| crystal | space group | case | theory | Seebeck coefficient at 300 K (doping 1e+18 per cm³) [μV/K] | Seebeck coefficient at 300 K (doping 1e+19 per cm³) [μV/K] | Seebeck coefficient at 300 K (doping 1e+20 per cm³) [μV/K] | Seebeck coefficient at 300 K (doping 1e+21 per cm³) [μV/K] |
|---|---|---|---|---|---|---|---|
| AgInF4 | P2_1/c | p-type transport | HSE06 with spin–orbit coupling | 705 | 507 | 310 | 125 |